Calculated properties

HSE06 gives LaPtPb2Si (I4mm) a lowest optical phonon at the zone centre (negative if imaginary) of 48.78 cm⁻¹.